Calculated properties

formula & space group & case & method & calculated E_gap [eV] \\
\hline
Cs2AgAuCl6 & I4/mmm & +2.4% uniaxial strain along [001] & B3LYP & 1.6 \\